| Formula | Space group | Functional | Result |
|---|---|---|---|
| trigonal As5Cs3O9 | P31m | hybrid DFT (HSE06) | calculated Eg 4.42 eV |
| tetragonal BKN2Na2 | I4/mmm | DFT (r2SCAN) | ΔHf -0.66 eV per atom |
| tetragonal AsSZr | P4/nmm | r2SCAN+rVV10 | average volume per atom 18.2 Å3/atom |
| hexagonal trititanium aluminide (Ti3Al) | P6_3/mmc | DFT (r2SCAN) | net spin moment 0.00 μB per atom |